Computed values

| compound | case | functional | mean W-C bond length [Å] | shortest intermolecular O-H contact [Å] | shortest intermolecular O-C contact [Å] | shortest intermolecular C-H contact [Å] | shortest intermolecular W-C contact [Å] |
|---|---|---|---|---|---|---|---|
| solid W(C5H8N2)(CO)5 (C5H8N2 has SMILES Cn1[c-][n+](C)cc1) | molecular crystal, space group Cc, 4 formula units per primitive cell, hypothetical packing copied from the Cr analogue | rev-vdW-DF2 | 2.072 | 2.31 | 2.97 | 2.73 | 4.25 |